Calculated properties

* clean Ru(0001) surface, reaction HfCp(NMe2)3 → Hf(C5H5)(NMe2)2* + NMe2* (HfCp(NMe2)3 = (cyclopentadienyl)tris(dimethylamido)hafnium) at a full inhibitor layer of CF3COOH (bound by CF3COOH → C2O2F3* + ½ H2; 6.3 per nm²), 1.57 nm² supercell, gas pressure 10 Pa: transition-state theory on optB88-vdW//r²SCAN+rVV10 (remark: not checked against measurements; a surface atom is drawn up, over an unknown barrier; from a constrained structure, not a true saddle; its electronic state is in doubt; the adsorbed precursor is ionized, so this holds only at about one per cell; the final products' energy is unknown; the top may be a constrained point on the way into the layer; with estimated vibrations) log10 of the net rate per site in s⁻¹, ignoring competing reactions (150 °C) -69.2, log10 of the net rate per site in s⁻¹, ignoring competing reactions (250 °C) -57.3, log10 of the net rate per site in s⁻¹, ignoring competing reactions (350 °C) -49.2
* amorphous SiO2 with 4.1 OH/nm², reaction O-H* + MoF6 → O-MoF5* + HF at a full inhibitor layer of acetic acid (bound by AcOH + OH* → C2H3O2* + H2O; 3.4 per nm²), 1.45 nm² supercell, gas pressure 10 Pa: transition-state theory on HSE06-D3(BJ)//r²SCAN+rVV10 (remark: not checked against measurements; one patch of a glass that a learned potential made; the slab has a lower form; with estimated vibrations) log10 of the net rate per site in s⁻¹, ignoring competing reactions (250 °C) -19.7, log10 of the net rate per site in s⁻¹, ignoring competing reactions (400 °C) -15.6, log10 of the net rate per site in s⁻¹, ignoring competing reactions (550 °C) -13.0
* bare TiN(100), reaction [C4H9S]* + Mo(C6H6)2 → [C4H9S]Mo(C6H6)* + C6H6 at a full inhibitor layer of butanethiol (bound by BuSH → C4H9S* + ½ H2; 5.6 per nm²), less one molecule per cell,, 1.78 nm² cell, gas at 10 Pa: transition-state theory on rev-vdW-DF2//r²SCAN+rVV10 (remark: not checked against measurements; a structure isn't fully relaxed; from a constrained structure, not a true saddle; other bonds change too; the reference layer relaxed to a lower form; with estimated vibrations) log10 of the net rate per site in s⁻¹, ignoring competing reactions (150 °C) -39.6, log10 of the net rate per site in s⁻¹, ignoring competing reactions (250 °C) -32.1, log10 of the net rate per site in s⁻¹, ignoring competing reactions (350 °C) -27.0
* adsorbate-free amorphous HfO2, reaction HfCl4 → HfCl3* + Cl* at a full inhibitor layer of (dimethylamino)trimethylsilane (bound by SiMe3(NMe2) → SiC3H9* + C2H6N*; 0.8 per nm²), 1.19 nm² supercell, gas pressure 10 Pa: transition-state theory on r²SCAN+rVV10 (remark: not checked against measurements; from a constrained structure, not a true saddle; one patch of a glass that a learned potential made; the product can fall back, so it assumes a further step that takes 1 s; with estimated vibrations) log10 of the net rate per site in s⁻¹, ignoring competing reactions (150 °C) 3.4, log10 of the net rate per site in s⁻¹, ignoring competing reactions (250 °C) 2.8, log10 of the net rate per site in s⁻¹, ignoring competing reactions (350 °C) 2.4
* amorphous Ta2O5 with 4.7 OH per nm², reaction C5H13O2Si* + H2O → C5H14O3Si + H* at a full inhibitor layer of trimethoxy(propyl)silane (bound by Si(nPr)(OMe)3 + H* → SiC5H13O2* + CH4O; 1.6 per nm²), 1.27 nm² cell, gas at 10 Pa: transition-state theory on optB88-vdW//r²SCAN+rVV10 (remark: r2SCAN+rVV10 missed its lab check on layers' densities and losses; one patch of a glass that a learned potential made; other bonds change too; the loss may only thin the layer; the slab has a lower form; with estimated vibrations) log10 of the net rate per site in s⁻¹, ignoring competing reactions (150 °C) -22.4, log10 of the net rate per site in s⁻¹, ignoring competing reactions (250 °C) -18.0, log10 of the net rate per site in s⁻¹, ignoring competing reactions (350 °C) -15.0, log10 of the net rate per site in s⁻¹, ignoring competing reactions (450 °C) -12.8
* clean TiSi2(001) with the C54 structure, reaction [C2H6N]* + Ru(tmm)(CO)3 → [C2H6N]Ru(tmm)(CO)2* + CO (Ru(tmm)(CO)3 = tricarbonyl(trimethylenemethane)ruthenium) at a full inhibitor layer of bis(dimethylamino)dimethylsilane (bound by SiMe2(NMe2)2 → SiC4H12N* + C2H6N*; 1.3 per nm²), 1.57 nm² supercell, gas pressure 10 Pa: transition-state theory on rev-vdW-DF2//r²SCAN+rVV10 (remark: not checked against measurements; a higher saddle may lie on the way; from a constrained structure, not a true saddle; the constraint may raise the top; the slab has a lower form; the true top may be higher; with estimated vibrations) log10 of the net rate per site in s⁻¹, ignoring competing reactions (150 °C) -33.0, log10 of the net rate per site in s⁻¹, ignoring competing reactions (250 °C) -27.1, log10 of the net rate per site in s⁻¹, ignoring competing reactions (350 °C) -23.1
* Si0.5Ge0.5(100)-(2×1), with one H on each dimer atom, reaction PCl3 → PCl2* + Cl* (opening one of the surface's Si-Ge bonds), 1.22 nm² cell, gas at 10 Pa: transition-state theory on ωB97M-V//r²SCAN+rVV10 (remark: r2SCAN+rVV10 missed its lab check on sticking probabilities; a lower path may exist; one random arrangement of the alloy; with estimated vibrations) log10 of the net rate per site in s⁻¹, ignoring competing reactions (150 °C) -15.6, log10 of the net rate per site in s⁻¹, ignoring competing reactions (250 °C) -12.6, log10 of the net rate per site in s⁻¹, ignoring competing reactions (350 °C) -10.6, log10 of the net rate per site in s⁻¹, ignoring competing reactions (450 °C) -9.1
* bare W(110), reaction C2H5O* + H2 → EtOH + H* at a full inhibitor layer of ethanol (bound by EtOH → C2H5O* + ½ H2; 6.7 per nm²), 1.48 nm² cell, gas at 10 Pa: transition-state theory on rev-vdW-DF2//r²SCAN+rVV10 (remark: r2SCAN+rVV10 missed its lab check on layers' densities and losses; a barrierless path may exist; the loss may only thin the layer; the saddle may be that of another motion) log10 of the net rate per site in s⁻¹, ignoring competing reactions (150 °C) -5.8, log10 of the net rate per site in s⁻¹, ignoring competing reactions (250 °C) -2.2, log10 of the net rate per site in s⁻¹, ignoring competing reactions (350 °C) -0.5, log10 of the net rate per site in s⁻¹, ignoring competing reactions (450 °C) 0.1
* amorphous Si3N4 with 4.3 NH2 and 4.3 NH per 100 Å² of surface, reaction [C2H3O2]* + HfCp2Cl2 → Cl* + [C2H3O2]Hf(C5H5)2Cl (HfCp2Cl2 = dichlorobis(cyclopentadienyl)hafnium) at a full inhibitor layer of acetic acid (bound by AcOH + NH2* → C2H3O2* + NH3; 4.3 per nm²), less one molecule per cell,, 1.16 nm² supercell, gas pressure 10 Pa: transition-state theory on r²SCAN+rVV10 (remark: not checked against measurements; its edge-sharing tetrahedra may be unusually reactive; one patch of a glass that a learned potential made; the slab has a lower form; with estimated vibrations) log10 of the net rate per site in s⁻¹, ignoring competing reactions (150 °C) -22.0, log10 of the net rate per site in s⁻¹, ignoring competing reactions (250 °C) -18.3, log10 of the net rate per site in s⁻¹, ignoring competing reactions (350 °C) -15.8
* clean Mo(110) surface, reaction MoO2Cl2 → MoO2Cl* + Cl* at a full inhibitor layer of hexanethiol (bound by HexSH → C6H13* + S* + ½ H2; 2.6 per nm²), 1.54 nm² supercell, gas pressure 10 Pa: transition-state theory on r²SCAN+rVV10 (remark: not checked against measurements; a higher saddle may lie on the way; from a constrained structure, not a true saddle; the inhibitors move aside, over an unknown barrier; the product can fall back, so it assumes a further step that takes 1 s; with estimated vibrations) log10 of the net rate per site in s⁻¹, ignoring competing reactions (250 °C) 0.8, log10 of the net rate per site in s⁻¹, ignoring competing reactions (400 °C) 0.6, log10 of the net rate per site in s⁻¹, ignoring competing reactions (550 °C) 0.4
* amorphous MoO3 with 4.1 OH per nm² (a model of molybdenum's native oxide), reaction O-H* + MoCl5 → O-MoCl4* + HCl at a full inhibitor layer of aniline (bound by aniline + OH* → C6H6N* + H2O; 2.7 per nm²), less one molecule per cell,, 1.46 nm² cell, gas at 10 Pa: transition-state theory on HSE06-D3(BJ)//r²SCAN+rVV10 (remark: not checked against measurements; from a constrained structure, not a true saddle; one patch of a glass that a learned potential made; the constraint may raise the top; the separated products may be too high; with estimated vibrations) log10 of the net rate per site in s⁻¹, ignoring competing reactions (250 °C) 4.0, log10 of the net rate per site in s⁻¹, ignoring competing reactions (400 °C) 4.1, log10 of the net rate per site in s⁻¹, ignoring competing reactions (550 °C) 4.0
* amorphous Al2O3 with 7.2 OH/nm², reaction Mo(C6H6)2 → Mo(C6H6)* + C6H6 at a full inhibitor layer of acetylacetone (enol) (bound by Hacac + OH* → C5H7O2* + H2O; 3.6 per nm²), less one molecule per cell,, 1.11 nm² supercell, gas pressure 10 Pa: transition-state theory on HSE06-D3(BJ)//r²SCAN+rVV10 (remark: not checked against measurements; a lower path may exist; a structure isn't fully relaxed; from a constrained structure, not a true saddle; one patch of a glass that a learned potential made; the constraint may raise the top; the slab has a lower form; the true top may be higher; with estimated vibrations) log10 of the net rate per site in s⁻¹, ignoring competing reactions (150 °C) -24.3, log10 of the net rate per site in s⁻¹, ignoring competing reactions (250 °C) -19.5, log10 of the net rate per site in s⁻¹, ignoring competing reactions (350 °C) -16.2
* clean Cu(111) surface, reaction [C4H9S]* + Ru(dmbd)(CO)3 → [C4H9S]Ru(dmbd)(CO)2* + CO (Ru(dmbd)(CO)3 = tricarbonyl(2,3-dimethylbutadiene)ruthenium) at a full inhibitor layer of butanethiol (bound by BuSH → C4H9S* + ½ H2; 6.1 per nm²), less one molecule per cell,, 1.48 nm² supercell, gas pressure 10 Pa: transition-state theory on rev-vdW-DF2//r²SCAN+rVV10 (remark: not checked against measurements; a higher saddle may lie on the way; a spectator ligand has slipped on or left its metal; with estimated vibrations) log10 of the net rate per site in s⁻¹, ignoring competing reactions (150 °C) -42.0, log10 of the net rate per site in s⁻¹, ignoring competing reactions (250 °C) -34.7, log10 of the net rate per site in s⁻¹, ignoring competing reactions (350 °C) -29.6
* amorphous TiO2 with 4.1 OH per nm², reaction O-[C6H11]* + MoO2Cl2 → O-MoOCl2(O[C6H11])* at a full inhibitor layer of 3-hexyne (bound by hexyne + H* → C6H11*; 2.7 per nm²), 1.46 nm² cell, gas at 10 Pa: transition-state theory on r²SCAN+rVV10 (remark: not checked against measurements; an unconfirmed saddle; one patch of a glass that a learned potential made; the product can fall back, so it assumes a further step that takes 1 s; with estimated vibrations) log10 of the net rate per site in s⁻¹, ignoring competing reactions (250 °C) -7.6, log10 of the net rate per site in s⁻¹, ignoring competing reactions (400 °C) -8.9, log10 of the net rate per site in s⁻¹, ignoring competing reactions (550 °C) -9.7
* amorphous Si2N2O with 1.7 NH2, 3.4 OH and 3.4 NH per nm², reaction SiCl4 → SiCl3* + Cl*, 1.18 nm² cell, gas at 10 Pa: transition-state theory on optB88-vdW//r²SCAN+rVV10 (remark: r2SCAN+rVV10 missed its lab check on sticking probabilities; its edge-sharing tetrahedra may be unusually reactive; one patch of a glass that a learned potential made; the product can fall back, so it assumes a further step that takes 1 s; the slab has a lower form; with estimated vibrations) log10 of the net rate per site in s⁻¹, ignoring competing reactions (150 °C) -2.0, log10 of the net rate per site in s⁻¹, ignoring competing reactions (250 °C) -1.9, log10 of the net rate per site in s⁻¹, ignoring competing reactions (350 °C) -2.9, log10 of the net rate per site in s⁻¹, ignoring competing reactions (450 °C) -4.4
* GaN(0001), with OH on three in four of the top Ga atoms and H2O on the rest, reaction O-H* + SiMe3(NMe2) → O-SiMe3* + HNMe2 (SiMe3(NMe2) = (dimethylamino)trimethylsilane), 1.05 nm² cell, gas at 10 Pa: transition-state theory on ωB97M-V//r²SCAN+rVV10 (remark: r2SCAN+rVV10 missed its lab check on sticking probabilities; the polar slab has an unscreened field; the saddle may be that of another motion; the slab has a lower form; with estimated vibrations) log10 of the net rate per site in s⁻¹, ignoring competing reactions (150 °C) -14.7, log10 of the net rate per site in s⁻¹, ignoring competing reactions (250 °C) -12.9, log10 of the net rate per site in s⁻¹, ignoring competing reactions (350 °C) -11.6, log10 of the net rate per site in s⁻¹, ignoring competing reactions (450 °C) -10.7